According to RPBE at r2SCAN's lattice, C on Si's site next to In on Si's site in diamond cubic Si (Fd-3m) (charge -1, C3v symmetry) has an average C–Si bond length (3 bonds of the defect C, 64-site supercell, single k-point) of 1.958 Å.
According to scalar-relativistic CCSD(T), the Se–Zr pair (neutral atoms, isolated) (most stable electronic state found within the spin-unrestricted approach) (remark: unlike r2SCAN's) has a number of excess majority-spin electrons at a distance of 1.4 Å of 2, a number of excess majority-spin electrons at a distance of 1.5 Å of 0.00, a number of excess majority-spin electrons at a distance of 1.6 Å of 0.00, a number of excess majority-spin electrons at a distance of 1.8 Å of 0.00, a number of excess majority-spin electrons at a distance of 2 Å of 0.00 and a number of excess majority-spin electrons at a distance of 2.2 Å of 0.00.